DFT results

According to r2SCAN+rVV10, HfS2 (P-3m1) with Ta on 4.17% of the Hf sites (6.2×10²⁰ cm⁻³) (bulk layered crystal, periodic array of neutral dopants, at the undoped r2SCAN+rVV10 lattice, site symmetry -3m) (remark: not checked against measurements; another form is close in energy, and other methods may prefer it) has a mean nearest-neighbor distance of Ta of 2.485 Å, a displacement of Ta from the lattice site of 0.00 Å, a magnetic moment per dopant of 0.93 μB, a mean nearest-neighbor distance of the replaced atom in the undoped host of 2.539 Å, a mean linear lattice strain if the cell were freed of -0.184 % and a lattice strain along c if the cell were freed of 0.016 %.